Calculated properties

At the r²SCAN level, a Ga atom (bonded to 5 O; 3.91 Å from the defect) at an O vacancy (charge +2; the missing O was bonded to 3 Ga; nearest metals Ga at 1.9 Å, Ga at 2.6 Å, Ga at 2.8 Å, Ga at 3.0 Å and Ga at 3.0 Å) in amorphous ternary oxide containing gallium and zinc in a mole ratio of 5 to 1 (remark: such values missed their lab check; a learned potential made the glass; includes a lasting rearrangement of the glass) shows a ⁷¹Ga quadrupole coupling constant (C_Q) of -10.0 MHz and an EFG asymmetry parameter η of 0.89.
At the r²SCAN level, a Ga atom (bonded to 5 O; 3.37 Å from the defect) at an O vacancy holding one H (charge -1; as H on metal; the missing O was bonded to 1 In and 2 Ga; nearest metals Ga at 1.7 Å, In at 1.9 Å, Ga at 2.1 Å, Ga at 3.1 Å and Ga at 3.6 Å) in amorphous ternary oxide containing indium and gallium in a mole ratio of 1 to 5 (remark: such values missed their lab check; a learned potential made the glass; metals trap two of the electrons, and in HSE06 such forms are almost never as stable as charge +1) shows a ⁷¹Ga quadrupole coupling constant (C_Q) of -11.6 MHz and an EFG asymmetry parameter η of 0.41.
At the r²SCAN level, a Ga atom (bonded to 4 O; 3.72 Å from the defect) at an O vacancy holding one H (charge -1; as H on metal; the missing O was bonded to 1 In and 2 Ga; nearest metals In at 1.8 Å, Ga at 1.8 Å, Ga at 2.4 Å, Ga at 3.2 Å and Ga at 3.3 Å) in amorphous multicomponent oxide with In, Ga and Zn cations in a mole ratio of 1:4:1 (remark: such values missed their lab check; a learned potential made the glass; metals trap two of the electrons, and in HSE06 such forms are almost never as stable as charge +1) shows a ⁷¹Ga quadrupole coupling constant (C_Q) of 18.0 MHz and an EFG asymmetry parameter η of 0.78.
According to r2SCAN with semicore states, a Ga atom (bonded to 5 O at 1.84 to 2.21 Å) in amorphous In-Ga oxide (In:Ga = 1:2) (defect-free, quenched sample 5) (remark: such values missed their lab check; a learned potential made the glass) has a ⁷¹Ga quadrupole coupling constant (C_Q) of 17.9 MHz.
At the r²SCAN level, a Ga atom (bonded to 4 O; 2.53 Å from the defect) at an O vacancy (charge +2; the missing O was bonded to 3 Ga; nearest metals Ga at 2.5 Å, Ga at 3.3 Å, Zn at 3.3 Å, Zn at 3.4 Å and Ga at 3.5 Å) in amorphous ternary oxide containing gallium and zinc in a mole ratio of 2 to 1 (remark: such values missed their lab check; a learned potential made the glass; includes a lasting rearrangement of the glass) shows a ⁷¹Ga quadrupole coupling constant (C_Q) of 32.9 MHz and an EFG asymmetry parameter η of 0.46.
At the HSE06 on r2SCAN geometries level, a Ga atom (bonded to 4 O; 3.46 Å from the defect) at an O vacancy holding one H (charge -1; as H on metal; the missing O was bonded to 3 Ga; nearest metals Ga at 1.5 Å, Ga at 1.7 Å, Ga at 2.0 Å, Ga at 3.1 Å and Ga at 3.3 Å) in Ga2O3 (amorphous) (remark: such values missed their lab check; a learned potential made the glass; metals trap two of the electrons; the sign means little, as η is near 1) shows a ⁷¹Ga quadrupole coupling constant (C_Q) of -18.7 MHz.
At the LAK on r2SCAN geometries level, a Ga atom (bonded to 4 O at 1.80 to 1.94 Å) in amorphous ternary oxide containing gallium and zinc in a mole ratio of 1 to 1 (undefected host, quenched structure no. 6) (remark: such values missed their lab check; a learned potential made the glass) shows a ⁷¹Ga quadrupole coupling constant (C_Q) of 27.0 MHz.